DFT results

baddeleyite-type hafnium oxide, H-Ca pair (H(i)–Ca(Hf)), most favourable atomic arrangement for each defect charge; HSE06 (remark: the pair may not be bound; it may have changed its form; not checked against measurements); Fermi level above E_V at which the stable charge state changes between -1 and -3, with -2% biaxial strain in the (001) plane 4.649 eV